At the B1WC level, Ba2ZnSeO6 [Fm-3m] (+1.2% biaxial strain in the (001) plane) shows an average volume per atom of 12.4 Å^3/atom.

According to DFT-HSE06, trigonal RbSrSbCl6 [P312] has a theoretical density of 2.557 g cm⁻³, an average nearest-neighbour interatomic distance of 2.771 angstrom, a unit cell dimension a of 7.323 angstrom, a cell parameter along the c axis of 7.096 angstrom and a mean Sr-site bond distance (CN = 6) of 2.897 angstrom.

According to SevenNet-0 (machine-learned potential), orthorhombic Sc2HfS4 [Cmmm] has an E_form of -1.80 eV atom⁻¹.

According to DFT-HSE06, tetragonal Nb2Ni3RhAl6 [I4mm] (P = 20 GPa) has a calculated Eg of 0.00 eV.

At the SevenNet-l3i5 (machine-learned potential) level, orthorhombic Fe3MnB2 [Fmm2] shows an average volume per atom of 9.0 Å^3/atom.

At the PET-OMat-S (machine-learned potential) level, hexagonal Y3ZnNiCuAl3 [P-6] shows an average volume per atom of 19.3 Å^3/atom.

According to DFT-r2SCAN, hexagonal SiSn [P-6m2] (+1.6% isotropic strain within the (0001) plane) has a total energy per atom referenced to zero strain of 6.587 meV/atom and a mean biaxial stress (tension positive) of 2.371 GPa.

According to DFT-PBEsol, monoclinic Au5Sn [C2] has a lowest q = 0 optical phonon frequency ν_opt (minus sign if imaginary) of 43.15 cm⁻¹.

According to HSE06+D3(BJ), monoclinic SnTeSe4 [C2/m] has an average volume per atom of 25.1 Å^3/atom.

At the r2SCAN+SOC level, trigonal Mg2Y3In [P-3m1] shows an average volume per atom of 27.0 Å^3/atom.

At the DFT-r2SCAN level, Ba2MgIn3 [Cm] (remark: without LO-TO splitting) shows a maximum zone-center phonon frequency (no LO-TO splitting) of 214 cm⁻¹.

According to OFR2, hexagonal molybdenum dinitride [P-6m2] (-1% isotropic strain within the (0001) plane) has an average volume per atom of 9.3 Å^3/atom.